First-principles data

| Compound | Symmetry | System | Functional | Remark | Result | expt. |
|---|---|---|---|---|---|---|
| AlHf2Ti | P4/mmm | - | MACE-MPA-0 (machine-learned potential) | - | modulus of rigidity (Hill average) 47.37 GPa; Young's modulus (Voigt–Reuss–Hill average) 125.6 GPa; elastic constant C11 189.7 GPa; elastic constant C12 52.27 GPa; elastic constant C13 109.0 GPa; elastic constant C33 165.9 GPa | - |
| ordered Cd0.75Zn0.25S0.5Te0.5 | Pmm2 | - | PET-MAD-S 1.6 (machine-learned potential) | without LO-TO splitting | ω_max(Γ) 268 1/cm | - |
| Pd5Hg | Cmmm | - | HSE06 | - | formation energy per atom -0.20 eV per atom | - |
| ordered K1.5Rb0.5Sn0.5Ge0.5As2 | P1 | - | HSE06 | - | average distance from Sn to its 4 nearest neighbors 2.622 Å | - |
| Al5Zn3Sr2 | P-4m2 | - | r2SCAN | doubtful | D(E) averaged from about 0.2 eV below to about 0.2 eV above EF 0.297 states/eV per atom | - |
| BiAlBa2O6 | Fm-3m | - | rMS-RPBEl | - | average volume per atom 13.9 Å3/atom | - |
| ordered CuIn0.5Ga0.5TeSe | P1 | - | HSE06 | - | mass density 5.740 g/cm3; mean NN distance 2.508 Å; lattice parameter a 5.946 Å; cell parameter along the b axis 5.948 Å; c 7.234 Å; average nearest-neighbor distance at the 4-coordinate Ga site 2.544 Å | - |
| SrCu2Te2 | I4/mmm | -1.2% uniaxial strain along [100] | r2SCAN | - | lowest zone-centre optic mode frequency (negative when imaginary) 25.82 1/cm | - |
| AlSiTe | R-3m | applied [1-100]–[0001] shear of +1.5% | r²SCAN+rVV10 | - | mean NN distance 2.497 Å; d_min(Te–first shell) 2.644 Å; largest Te–ligand distance in the first coordination shell 2.646 Å | - |
| Rh2FeTi3 | P4/mmm | - | HSE06 | - | average volume per atom 14.0 Å3/atom | - |
| In3NP2 | P3m1 | - | LDA | - | theoretical band gap 0.00 eV | - |
| InCuNi | F-43m | - | PBEsol | - | lowest zone-centre optic mode frequency (negative when imaginary) 146.3 1/cm; electron-phonon interaction constant lambda 0.363; electronic MFP λe (T = 300 K) 10.53 nm | - |
| CdBeO2 | Pmc21 | - | r2SCAN | - | theoretical band gap 1.73 eV | - |
| RhLaP | I41md | ε = -2.4% along [110], all other strain components zero | HISS+SOC | - | theoretical band gap 0.00 eV | unstrained RhLaP (I41md): band gap = 0 eV (a metal, no gap) |
| ordered Zn0.25Cd0.25Hg0.5Se0.25Te0.75 | Pmm2 | - | HSE06 | - | mass density 6.744 g/cm3; mean NN distance 2.686 Å; lattice parameter a 4.486 Å; cell parameter along the b axis 9.048 Å; c 6.313 Å; average distance from Cd to its 4 nearest neighbors 2.817 Å | - |
| Zn2AsBr | P-4m2 | at the lattice parameters of Zn2PBr | DD-RSH-CAM | - | theoretical minimum direct band gap 2.374 eV | - |
| NbTa2MoC4 | Pmmm | - | PET-OMAD-S (machine-learned potential) | - | bulk modulus B0 303 GPa | - |
| PbCaF4 | P4/mmm | - | HSE06 | - | maximum zone-centre vibrational frequency of the computational cell 369.3 1/cm; ΔE_mix vs. Fm-3m CaF2 and Fm-3m PbF2 21.71 meV/atom | - |
| GaNaGeSe3S | P1 | - | B3LYP | - | ΔE_mix vs. I-4 NaGaGeS4 and I-4 NaGaGeSe4 1.246 meV/atom | - |
| argyrodite Li6PO5Cl | - | - | SOGGA | - | formation energy per atom -2.20 eV per atom | - |
| ordered AlAs0.25P0.75 | Pmm2 | - | PBEsol | - | lowest zone-centre optic mode frequency (negative when imaginary) 95.67 1/cm; mean clamped-ion dielectric constant 8.598; orientationally averaged refractive index in the long-wavelength limit 2.932 | - |
| LaAuSi | I-4m2 | - | r2SCAN | - | phonon-induced electrical resistivity parallel to the basal plane at 300 K 65.69 μΩ-cm; phonon resistivity ρph parallel to c at T = 300 K 152.2 μΩ-cm; electron-phonon interaction constant lambda 0.496; electronic MFP λe (T = 300 K) 3.217 nm | - |
| ordered CdS0.2Se0.2Te0.6 | R3m | - | HSE06 | - | average volume per atom 32.0 Å3/atom | - |
| α-PdTi | - | applied [001]–[100] shear of +3.38% | PBEsol | without LO-TO splitting | ω_max(Γ) 250 1/cm | - |